Computed values

ordered Ga$_{0.5}$Al$_{0.5}$N (R$\bar{3}$m) (at 3 GPa) was studied in r2SCAN+D4, where its computed E$_g$^dir equals 3.280 eV.
Within LDA, Na$_3$AgCl$_3$Br (Pm$\bar{3}$m) is found to have a computed E$_g$^dir of 2.989 eV.
Within HISS, CO$_2$ (R$\bar{3}$c) is found to have a computed E$_g$^dir of 9.594 eV.
InGaTe$_3$ (Cmc2$_1$) (+4.5% uniaxial strain along [100]) was studied in HSE06+D3(BJ), where its computed E$_g$^dir equals 0.994 eV, its E$_{strained}$ − E$_{unstrained}$ equals 10.52 meV/atom and its stress along the uniaxial loading direction (positive for tension) equals 2.355 GPa.
Within HSE06, GaAl2B2P5 (R3m) is found to have a computed E$_g$^dir of 1.718 eV.
Within TASK, BaB$_2$HfO$_6$ (R$\bar{3}$c) is found to have a computed E$_g$^dir of 6.361 eV.
Within HSE06, Na$_2$CaCd$_2$Te$_4$ (C2/m) is found to have a computed E$_g$^dir of 1.947 eV and a harmonic average of the effective mass of holes over crystal directions of 0.465 m0.
Within HSE06, Rb3AsO4 (P63) is found to have a computed E$_g$^dir of 3.954 eV, a modulus of rigidity (Hill average) of 3.51 GPa, a Young's modulus E in the Hill approximation of 9.36 GPa, a second-order elastic constant C$_{11}$ of 10.38 GPa, a second-order elastic constant C$_{12}$ of 7.02 GPa and a second-order elastic constant C$_{13}$ of 8.94 GPa.